Simulation summary

- GePbC (I41md): MS-B86bl (remark: doubtful: it includes the strain energy of another functional's geometry) formation energy per atom 1.0 eV/atom
- rock-salt mercury(II) telluride: HSE12s density of states within about 0.4 eV of the Fermi energy 0.451 states/eV per atom
- 3R-copper(I) aluminate: SCAN+rVV10 (remark: doubtful: it includes the strain energy of another functional's geometry) formation energy per atom -2.4 eV/atom
- tetragonal Ti4IrCu (P4/mmm): HISS density of states within about 0.4 eV of the Fermi energy 0.377 states/eV per atom
- rhombohedral V3Mo3Sn2 (R-3), superlattice, 2/2 stacking: PET-MAD-S 1.6 (machine-learned potential) G_H 91.46 GPa, VRH Young's modulus 234.2 GPa, VRH Poisson's ratio 0.281, longitudinal acoustic velocity (polycrystalline average) 5.791 km/s, S-wave velocity of the polycrystalline material 3.199 km/s, Debye temperature from elastic wave velocities 423.4 K
- orthorhombic BaLiCuO2 (Imma), superlattice, 1/1 stacking: PBEsol+D3 calculated E_g 2.0 eV
- orthorhombic AgAsS (Pnma): r²SCAN average volume per atom 23 Å3/atom
- rhombohedral In4SeS (R3m), superlattice, 1/1 stacking: PET-MAD-S 1.6 (machine-learned potential) formation energy per atom -0.4 eV/atom
- trigonal TaNb5 (P-3m1): GGA-PBEsol density of states within about 0.4 eV of the Fermi energy 1.390 states/eV per atom
- orthorhombic Hf2TaNbSi2 (Pma2), superlattice, 1/1 stacking: HSE density of states within about 0.4 eV of the Fermi energy 0.421 states/eV per atom
- MoPt2 (Immm): DFT-LDA (remark: doubtful: it includes the strain energy of another functional's geometry) formation energy per atom -0.4 eV/atom
- cubic silicon ditelluride (Pa-3): PET-OMat-S (machine-learned potential) average volume per atom 27 Å3/atom
- orthorhombic ZrTiPt2Si4 (Amm2), superlattice, 1/1 stacking: r²SCAN average volume per atom 16 Å3/atom
- orthorhombic VMoNi4 (Pmmn), superlattice, 2/2 stacking: r²SCAN mass density 9.140 g/cm3, mean distance to the closest neighbouring atom 2.507 Å, length of lattice vector a 3.603 Å, lattice constant b 7.579 Å, cell length c 5.079 Å, V–neighbour distance averaged over the 12 closest atoms 2.535 Å
- tetragonal Cr4AlGa (P4/nmm), superlattice, 2/2 stacking: AM05 formation energy per atom -0.1 eV/atom
- tetragonal VCoGe2 (P4/nmm): HISS calculated E_g 0.0 eV
- tetragonal LaYMgGa (P4mm): PET-OMat-S (machine-learned potential) formation energy per atom -0.4 eV/atom
- orthorhombic Li2GeTe3 (Imm2): GGA-PBEsol calculated E_g 0.0 eV
- orthorhombic WPt2Co (Ama2): GGA-PBEsol magnetization M 0.1 μB/atom
- orthorhombic YTaIr2Sb2 (Pmn21): r2SCAN+rVV10 calculated E_g 1.0 eV
- orthorhombic RbKAuP (Ama2): HSE (remark: doubtful: two programs disagree under PBEsol) hole effective mass (harmonic mean over directions) 1.616 mₑ
- Ag2AsPSe2 (P21/m), 1 + 1 superlattice: r²SCAN calculated E_g 0.0 eV
- hexagonal NbMo2Co3 (P-6m2): RPA@PBEsol (remark: doubtful: it includes the strain energy of another functional's geometry) formation energy per atom 0.3 eV/atom
- SrMg2SnGe (I4mm), 1 + 1 superlattice: GGA-PBEsol density of states within about 0.4 eV of the Fermi energy 0.380 states/eV per atom